Computed values

formula & space group & system & functional & remark & min. optical phonon freq. at Γ (imag. as negative) [cm^-1] \\
\hline
MnNi6Zn & P4/mmm & - & SevenNet-l3i5 (machine-learned potential) & - & 114.4 \\
NiAs-type titanium monoselenide & P6$_{3}$/mmc & - & PBEsol & - & 174.8 \\
Sr3NiO4 & Pm-3m & - & PBEsol & not the ground state & -300.7 \\
CoCuAl & Imma & - & MACE-MPA-0 (machine-learned potential) & - & -69.08 \\
HfNi3Si4 & Pm & - & PET-OMat-S (machine-learned potential) & - & 100.3 \\
LiNbRuPb & F$\bar{4}$3m & - & r2SCAN & - & 154.8 \\
RuNi$_{3}$Co$_{3}$Al & R3m & - & SevenNet-0 (machine-learned potential) & - & 94.85 \\
PtAg$_{4}$In & P$\bar{6}$m2 & - & MACE-MPA-0 (machine-learned potential) & - & -46.61 \\
RbGaAsH & P6$_{3}$mc & - & PBEsol & - & 47.70 \\
C$_{2}$H$_{6}$Zn & P2$_{1}$/c & - & LDA & - & 31.14 \\
MgZn$_{3}$Se$_{4}$ & P$\bar{4}$3m & - & HISS & - & 75.94 \\
rock-salt TaC & Fm-3m & +1.6% biaxial strain in the (001) plane & MACE-MPA-0 (machine-learned potential) & - & 391.3 \\
Y$_{3}$Zn$_{2}$Ga & P$\bar{3}$m1 & - & HSEsol & - & 89.26 \\
Ga$_{5}$Al$_{2}$P$_{4}$Sb$_{3}$ & R3m & - & PET-OMAD-S (machine-learned potential) & - & 30.22 \\
Fe$_{5}$PdNi$_{6}$ & Cmmm & - & MACE-MPA-0 (machine-learned potential) & - & 127.8 \\
α-IrSn$_{4}$ & - & - & PBEsol & - & 61.61 \\